Calculated properties

Task: estimate the r2SCAN meta-GGA result for the (10-10) surface of LaAu3 (P63/mmc).
Answer: WF 4.3 eV

Q: What does r2SCAN meta-GGA give for monoclinic Ti₅O₂ (001) (No. 15)?
A: The WF is 3.0 eV.